{"formula": "In4P3Bi", "sg": "P-43m", "xc": "PET-OMat-S+D3(BJ) (machine-learned potential)", "ΔEf [eV atom⁻¹]": -0.1}
{"formula": "MnPb4", "sg": "Im-3m", "xc": "PBEsol", "density of states within about 0.2 eV of the Fermi energy [states/eV per atom]": 0.584, "near-EF spin polarization [%]": -2.43, "Hill shear modulus [GPa]": 17.15, "polycrystalline Young's modulus (Hill) [GPa]": 45.84, "single-crystal elastic constant C11 [GPa]": 82.84, "single-crystal elastic constant C12 [GPa]": 28.75}